Simulation summary

VCo6Ge [P4/mmm, tetragonal], Si_Ge defect, substitution level 1/4
functional: PET-OMat-S (machine-learned potential)
energy of substitution: -0.80 eV

ordered Ta0.5Nb0.5W1.75Mo0.25 [P3m1, trigonal], Zr_Nb defect (14-fold site), substitution level 1/6
functional: r2SCAN+SOC
remark: doubtful: it includes the strain energy of another functional's geometry
energy of substitution: 0.73 eV

SrTa4O11 [P6_322, hexagonal], Se_O defect (site 2 of 3), substitution level 1/22
functional: DFT-r2SCAN
energy of substitution: 5.32 eV

CaRhAl5 [P4/mmm, tetragonal], Zr_Ca defect, substitution level 1/4
functional: DFT-PBEsol
energy of substitution: -1.47 eV

Al4N2PAs [P3m1], C substituting for As, 1 in 4
functional: OFR2
remark: doubtful: it includes the strain energy of another functional's geometry
energy of substitution: -0.59 eV

MgIn2SnAs4 [I-42m, tetragonal], Ga_Mg defect, substitution level 1/4
functional: DFT (LDA)
remark: doubtful: it includes the strain energy of another functional's geometry
energy of substitution: 0.94 eV

CsCl-type TmCd [Pm-3m], In substituting for Cd, 1 in 16
functional: DFT-PBEsol
energy of substitution: -0.35 eV

NbNi5 [F-43m], Mo substituting for Nb, 1 in 4
functional: SevenNet-l3i5 (machine-learned potential)
energy of substitution: 1.37 eV

TiWMo2Co12 [P-6m2, hexagonal], Ta_Mo defect, substitution level 1/6
functional: DFT-r2SCAN
energy of substitution: -0.85 eV

CsCl-type CoGa, Na_Ga defect, substitution level 1/16
functional: DFT-PBEsol
energy of substitution: 2.35 eV

Rb2KRhCl6 [P-3m1], S substituting for Cl, 1 in 18
functional: DFT-r2SCAN
energy of substitution: 2.31 eV

ordered Ge0.2Si0.8 [I4_1/a, tetragonal], As_Ge defect, substitution level 1/8
functional: PET-MAD-S 1.6 (machine-learned potential)
energy of substitution: 0.10 eV

Ca2Pt3CuAl4 [C222], Cd substituting for Al (site 1 of 3), 1 in 12
functional: DFT-HSE06
energy of substitution: 1.16 eV

CaAuAl2 [Cmcm, orthorhombic], Pb_Al defect, substitution level 1/16
functional: PET-OMAD-S (machine-learned potential)
energy of substitution: 0.54 eV

ilmenite-type ZnSnO3 [R-3], Ru substituting for Zn, 1 in 8
functional: DFT-PBEsol
energy of substitution: 3.11 eV

LaLuCu2O2Se2 [P4mm, tetragonal], Sb_Se defect (site 2 of 2), substitution level 1/8
functional: SOGGA11
remark: doubtful: it includes the strain energy of another functional's geometry
energy of substitution: 2.07 eV